Simulation summary

MgCp2 adsorbed on Si(100)-(2×1), with one H on each dimer atom, molecularly adsorbed at 0.85 per nm² by ωB97M-V//r²SCAN+rVV10 (remark: not checked against measurements) → adsorption energy E_ads (negative = exothermic) -0.60 eV